Computed values

Sc2ZnAl3 (R-3m), (0001) biaxial strain, ε∥ = +1.5%, ε⊥ = 0 / HSE06 hybrid DFT / frequency of the lowest Γ-point optical mode (negative values denote imaginary frequencies): 113.0 cm-1
SrPd2Al3 (P6/mmm) / PET-MAD-S 1.6 (machine-learned potential) / volume: 19 Å³/atom